Formula & Symmetry & Functional & Volume [Å³/atom] \\
\hline
GdFeO3-type BiRhO₃ & - & DFT-r2SCAN & 12.2 \\
LaFe₂Ge₂ & I4/mmm & DFT-r2SCAN & 18.3 \\